Simulation summary

bare Ru(0001), bis(cyclopentadienyl)cobalt adsorbed on a full inhibitor layer of (dimethylamino)trimethylsilane (bound by SiMe3(NMe2) → SiC5H14N* + ½ H2; 1.9 per nm²), less one molecule per cell,, 1.57 nm² cell by rev-vdW-DF2//r²SCAN+rVV10 (remark: not checked against measurements) → energy change on adsorption of the intact molecule (negative if bound) -1.35 eV
a-HfO2 (6.7 OH/nm²) bearing O-MoOF3* from O-H* + MoOF4 → O-MoOF3* + HF, H2 adsorbed, supercell area of 1.19 nm² by rev-vdW-DF2//r²SCAN+rVV10 (remark: not checked against measurements; one patch of a glass that a learned potential made; the precursor's own reaction is doubtful) → energy change on adsorption of the intact molecule (negative if bound) -0.08 eV
amorphous SiO2 with 4.1 Si-CH3 per nm², bis(cyclopentadienyl)ruthenium adsorbed, 1.45 nm² cell by ωB97M-V//r²SCAN+rVV10 (remark: not checked against measurements; one patch of a glass that a learned potential made; the slab may have a lower form) → energy change on adsorption of the intact molecule (negative if bound) -0.62 eV
bare TiN(100), MoCl5 adsorbed on a full inhibitor layer of iodoethane (bound by EtI → C2H5* + I*; 1.7 per nm²), less one molecule per cell,, 1.78 nm² cell by r²SCAN+rVV10 (remark: not checked against measurements; its electronic state is in doubt; the inhibitors move aside, over an unknown barrier) → energy change on adsorption of the intact molecule (negative if bound) -6.21 eV